Tl2PoTe3 in R-3m; r2SCAN; formation energy -0.2 eV per atom
orthorhombic copper gallium aluminum oxide (CuGaAl<sub>2</sub>O<sub>5</sub>) in Pnma; r2SCAN; density 4.90 g/cm³; energy above competing phases 54 meV/atom; cohesive energy 5.59 eV/atom